Formula	Case	Functional	Remark	E_TS − E_IS, with the reactants adsorbed separately as the initial state [eV]
reaction of adsorbed Al(CH3)3Cl with adsorbed Rh(PF3)2 to form adsorbed Rh(CH3)(PF3)2 and Al(CH3)2Cl on Rh(211)	-	optB88-vdW//rev-vdW-DF2	the same calculation in rev-vdW-DF2 missed its lab check; a pose with a barely broken bond is lower; only an estimate, as no saddle converged	1.02
reaction Ru(EtCp)(dmpd)* + O* → Ru(dmpd)* + cyclo[C(CH2CH3)(O)CHCHCHCH]* on Ru(0001) precovered with 5.0 O per nm²	1.59 nm² cell, dmpd: 2,4-dimethylpentadienyl	r²SCAN+rVV10//rev-vdW-DF2	the same calculation in rev-vdW-DF2 missed its lab check on clean surfaces' barriers; a lower path, on which other bonds change too, may exist; DFT didn't follow the whole path	2.09
step H2* + F* → HF* + H* on the (110) facet of Mo	-	RPBE//rev-vdW-DF2	probably too high; only an estimate, as no saddle converged	0.54
Si2H6* + F* → SiH3SiH2* + HF* on Ir(111) (11.6 F/nm² precoverage)	1.03 nm² of surface per periodic cell	r²SCAN+rVV10//rev-vdW-DF2	the same calculation in rev-vdW-DF2 missed its lab check on clean surfaces' barriers; a pose with a barely broken bond is lower; an adsorbate has partly split; an adsorbed state may be short-lived; it may split as it lands; only an estimate, as no saddle converged	0.52